Formula; Case; Method; Remark; ¹⁷O NMR quadrupolar coupling parameter C_Q [MHz]
amorphous InGaZnO4 of low density (5.53 g/cm³); "O atom (bonded to 1 In and 2 Ga; 3.33 Å from the defect) at an O vacancy holding one H (charge -1; as H on metal; the missing O was bonded to 2 In, 1 Ga and 1 Zn; nearest metals Zn at 1.9 Å, Ga at 2.0 Å, In at 2.6 Å, In at 2.8 Å and Ga at 3.2 Å)"; LAK on r2SCAN geometries; "such values missed their lab check; a learned potential made the glass; metals trap two of the electrons, and in HSE06 such forms are almost never as stable as charge +1"; 4.45